DFT results

MnPdP (space group P4/nmm), neutral Mn monovacancy (V(Mn)), 24-atom simulation cell, with respect to the elemental phases
functional: HSE06 hybrid DFT
remark: doubtful: it includes the strain energy of another functional's geometry
formation energy: 0.4 eV

Hf3Pb (space group Pm-3m)
functional: HSE06 hybrid DFT
bulk modulus: 109 GPa

Nb2AlC MAX phase, Pb atom occupying an Al lattice site (Pb(Al)), 1-in-8 replacement
functional: HSE06 hybrid DFT
density of electronic states g(E) within roughly 0.4 eV on either side of the Fermi level: 0.301 states/eV per atom

O3-nickel dioxide, freestanding sheet, 1 monolayer
functional: rVV10
electron effective mass m*: 1.05 m₀

YAgS2 (11-20) surface (space group P3m1), film thickness 8.0 Å
functional: r2SCAN meta-GGA
ionization potential: 5.4 eV

K2NiF4-type dicalcium silicate (space group I4/mmm)
functional: HSEsol
computed band gap E_g: 6.0 eV

Y6GaAs2, (10-10) film, about 14 Å thick (on the ordered crystal's own axes), with Lu for the outermost Y
functional: HSE06 hybrid DFT
computed band gap E_g: 0.0 eV

ordered Ta0.5Nb0.5NiAl2 (010) surface (space group Cm), film thickness 5.6 Å
functional: r2SCAN+rVV10
WF: 4.4 eV

Ca2Rh3NiGa4 (space group P-4m2), neutral Rh-on-Ga antisite (site 3 of 3), 30-atom cell, from the pure elements
functional: PET-MAD-S 1.6 (machine-learned potential)
formation energy: 1.8 eV

TaNbSi (space group Fmmm)
functional: HISS+SOC
computed band gap E_g: 0.0 eV

CsRb2LaF6 (space group C2/m)
functional: DFT (PBEsol)
computed band gap E_g: 5.7 eV

InSbSe3, neutral Sb monovacancy (V(Sb)) in a sheet, 35 atoms per supercell
functional: DFT (PBEsol)
remark: doubtful
WF: 5.6 eV

LaYInGa (space group P4mm)
functional: DFT (PBEsol)
density of electronic states g(E) within roughly 0.2 eV on either side of the Fermi level: 0.628 states/eV per atom
Fermi-surface average of v_F: 3.459 10⁵ m/s
G_VRH: 28.70 GPa
Hill Young's modulus E_H: 74.55 GPa
C11: 78.98 GPa
C12: 51.68 GPa

CoAl3 (space group P-3m1)
functional: r2SCAN meta-GGA
V/N: 14 Å^3/atom

Na3Ba3AsSb2 (space group P-62m)
functional: BEEF-vdW
harmonic average of the effective mass of holes over crystal directions: 0.281 m₀

BaP2O4H4 (space group Ccce), neutral O vacancy, 44-atom cell
functional: DD-RSH-CAM
computed widest band gap in the vicinity of the Fermi level: 6.866 eV
computed energy gap between occupied and unoccupied states: 6.866 eV

SrLaCuTe3 (space group P-1), neutral antisite Cu on the La sublattice (Cu(La)), 36-atom simulation cell, with respect to the elemental phases
functional: DFT (PBEsol)
formation energy: 5.3 eV

Ca2AuO2Br (11-20) surface (space group R-3m), film thickness 3.8 Å
functional: HSE06 hybrid DFT
computed direct band gap: 3.627 eV

Y8Te (space group P-62m), Bi atom occupying an Y lattice site (Bi(Y)) (12-fold site), 1-in-24 replacement
functional: PET-OMat-S (machine-learned potential)
ΔE_sub: -0.8 eV

Y5InTe4 (space group I4/m)
functional: DFT (PBEsol)
C33: 169.0 GPa
C44: 17.89 GPa
ν (Hill average): 0.281
polycrystalline longitudinal sound velocity: 4.140 km/s
v_t (polycrystal): 2.286 km/s
θ_D^el: 248.8 K

CaYCu2Ga4 (space group Amm2)
functional: DFT (PBEsol)
θ_D^el: 364.1 K

Hf3S4Te2 (space group P-3m1), neutral antisite Te on the Hf sublattice (Te(Hf)) (3-fold site), 36-atom simulation cell, with respect to the elemental phases
functional: DFT-LDA
remark: doubtful: it includes the strain energy of another functional's geometry
formation energy: 4.0 eV

Mg3La4Y (space group P4/mmm), (110) surface, 10.9 Å film
functional: DFT (PBEsol)
WF: 3.1 eV

VO2 (space group I4/m), (100) surface, 5.0 Å film
functional: DFT (PBEsol)
surface energy σ: 0.5 J/m^2

ordered HfZr5Al0.5Ga0.5Sb2 (space group Imm2)
functional: r2SCAN meta-GGA
density of electronic states g(E) within roughly 0.4 eV on either side of the Fermi level: 0.411 states/eV per atom
ΔH_mix relative to HfZr5GaSb2 (Amm2) and HfZr5AlSb2 (Amm2): -0.224 meV/atom

ordered W0.75Mo0.25Se0.25Te1.75 (space group P3m1), neutral W monovacancy (V(W)) (site 2 of 3), 36-atom simulation cell, with respect to the elemental phases
functional: rVV10
formation energy: 2.4 eV

Ga6N5Sb (space group Pm), neutral Ga monovacancy (V(Ga)) (site 3 of 6), 24 atoms per supercell
functional: r2SCAN meta-GGA
density of electronic states g(E) within roughly 0.4 eV on either side of the Fermi level: 0.107 states/eV per atom

IrPt4Ni7 (space group P-3m1), Pd atom occupying a Ni lattice site (Pd(Ni)) (site 1 of 4), x_Pd = 3.57%
functional: DFT (PBEsol)
unit-cell parameter a: 2.650 Å
lattice constant c: 24.92 Å
mean distance between the dopant and its 12 nearest neighbours: 2.668 Å
relative change in volume per atom: 0.645 %

Ti4CP2N (11-20) surface (space group P-3m1), film thickness 6.3 Å
functional: DFT (PBEsol)
WF: 4.1 eV

L12 Ni3Fe (311) surface (space group Pm-3m), film thickness 4.2 Å
functional: HSE06 hybrid DFT
remark: doubtful: the run may have ended in a false, metastable or unconverged electronic or spin state
density of electronic states g(E) within roughly 0.2 eV on either side of the Fermi level: 0.271 states/eV per atom
spin polarization near the Fermi level: -7.93 %
largest on-site spin moment: 3.495 μ_B

Mn2GeBr6 (space group C2/m), freestanding sheet, 1 monolayer
functional: vdW-DF-C09
cleavage energy: 0.3 J/m^2

PbTa2V2O11 (space group R-3m)
functional: OFR2
formation enthalpy: -2.5 eV atom⁻¹